Computed values

Compound	Case	Method	Remark	Electric quadrupole coupling constant C_Q of the O-17 nucleus [MHz]
low-density a-InGaZnO₄ (ρ = 5.53 g/cm³)	O atom (bonded to 1 In, 1 Ga and 1 Zn; 3.78 Å from the defect) at interstitial H (charge -1; as a hydroxyl; nearest metals Zn at 2.4 Å, Zn at 2.5 Å, Zn at 2.6 Å, In at 3.3 Å and Ga at 3.4 Å)	LAK on r²SCAN geometries	such values missed their lab check; a learned potential made the glass; it may ionize in a larger cell; metals trap two of the electrons, and in HSE06 such forms are almost never as stable as charge +1; includes a lasting rearrangement of the glass	3.52